DFT results

compound & symmetry & system & theory & result \\
\hline
InTi$_4$C$_2$P & P$\bar{6}$m2 & - & r²SCAN & a-axis length 3.159 Å; c lattice constant 12.81 Å; mass density 5.420 g cm⁻³; average nearest-neighbour interatomic distance 2.296 Å \\
ordered In$_{0.5}$Ga$_{0.5}$Te & P3m1 & +1.2% biaxial strain in the (0001) plane & r²SCAN+D3(BJ) & a-axis length 4.239 Å; c lattice constant 17.27 Å; mass density 5.434 g cm⁻³; average nearest-neighbour interatomic distance 2.691 Å; minimum distance from Te to its nearest neighbors 2.720 Å; longest center-to-vertex distance in the Te coordination polyhedron 2.825 Å \\